formula	space group	method	result
IrRh2	I4_1/amd	r²SCAN+SOC	calculated Eg 0.0 eV
HfZrAl3	C2	DFT-r2SCAN	average distance from Zr to its 13 nearest neighbors 3.086 Å